First-principles data

TiAs in F-43m by GGA-PBEsol -> energy of formation -0.23 eV/atom; vs measured: TiAs (P63/mmc): formation enthalpy = -149.7 kJ/mol, or -0.7758 eV/atom
Co2ZrSi2 in I4/mmm by GGA-PBE -> density of states within about 0.2 eV of the Fermi level 0.500 states/eV per atom
TiCu in P4/nmm, -4.5% biaxial strain in the (001) plane, other dimensions held by PET-MAD-S 1.6 (machine-learned potential) -> lowest optical phonon at the zone centre (negative if imaginary) 208.1 cm⁻¹
TiCrAlC in P-3m1, -1% biaxial strain in the (0001) plane by r2SCAN meta-GGA -> density of states within about 0.2 eV of the Fermi level 0.440 states/eV per atom
Cu4ICl3 in P-43m by r2SCAN meta-GGA (remark: doubtful) -> shortest distance from I to its first shell of neighbours 2.566 Å, longest distance from I to its first shell of neighbours 2.566 Å
CdTiO2S in P4/mmm by optB86b-vdW -> computed band gap 0.00 eV
cubic SrSnO3 in Pm-3m, on the lattice of BaSnO3 by GGA-PBEsol -> mean electron mass 0.16 m_e
Cd5HgS3Te3 in P3m1 by HSE06 hybrid DFT -> computed band gap 0.44 eV